crystal, space group, case, functional, remark, result
Zn2Ni3In, R-3m, -, LDA, -, E_f 0.0 eV atom⁻¹
Sn2PbSi, C2, -, HSE06, -, bulk modulus B 47 GPa
BaTaNbO6, Cm, -, GW (G0W0@HSE06), -, computed minimum direct band gap 6.186 eV
Ta3Al2Si4, C2, lattice fixed to that of Mo3Al2Si4, HSE06, -, density of states within about 0.2 eV of the Fermi energy 0.124 states/eV per atom
Zn2InGa3O8, R-3m, -, LDA (VWN), doubtful, harmonic mean of the directional hole effective masses 1.902 mₑ
LiMg2AlO4, I-42m, -, PBEsol, -, E_f -2.7 eV atom⁻¹
Mg2HfPt3, P4/mmm, -, PBEsol, -, atomic volume 16 Å³ per atom
HgCd2ZnTe4, I-4, -, r²SCAN, -, atomic volume 33 Å³ per atom
Mg2AgInSe4, I-42m, -, PBEsol, -, Debye characteristic temperature from elastic data 198.1 K
Ti2Pd3Ag, P4mm, -, PBEsol, -, computed VBM–CBM gap 0.0 eV
B5N3Sb2, Imm2, -, mBEEF, -, reflectivity at 589 nm 62.58 %; extinction coefficient κ (λ = 589 nm) 2.845; real part of the complex refractive index at 193 nm 1.865; extinction coefficient κ (λ = 193 nm) 1.695
Li3SbSe4, I-42m, -, r2SCAN+D3(BJ), -, atomic volume 25 Å³ per atom
Sn2CuIn, P4/mmm, -, PBEsol, doubtful, Fermi-surface average of v_F 9.557 10⁵ m/s
Ta3W2Ti, P3m1, -, PET-MAD-S 1.6 (machine-learned potential), -, lowest q = 0 optical phonon frequency ν_opt (minus sign if imaginary) 98.69 cm-1
CaYCuS3, C2/m, -, PBEsol, without LO-TO splitting, highest Γ-point phonon frequency 308 cm-1
Ca2SSe, P4/mmm, +0.75% biaxial strain in the (001) plane, r2SCAN0, -, computed minimum direct band gap 4.223 eV